Simulation summary

KNaVF6 (P4/nmm) | r2SCAN (remark: the magnetic order is undecided) | largest site-resolved magnetic moment 0.75 μ_B | saturation magnetic polarisation Js 0.08 T | min(E_non-FM) − EFM 0.0 meV per magnetic atom